According to DFT-r2SCAN, an O atom (bonded to 2 In, 1 Ga and 1 Zn; 3.47 Å from the defect) at interstitial H (charge +1; as a hydroxyl; nearest metals Ga at 2.4 Å, Ga at 2.7 Å, Zn at 2.7 Å, Ga at 2.8 Å and Ga at 3.2 Å) in amorphous InGaZnO4 (remark: such values missed their lab check; a learned potential made the glass; includes a lasting rearrangement of the glass; the sign means little, as η is near 1) has a ¹⁷O quadrupole coupling C_Q (eQV_zz/h) of 4.09 MHz and an EFG asymmetry parameter η of 0.93.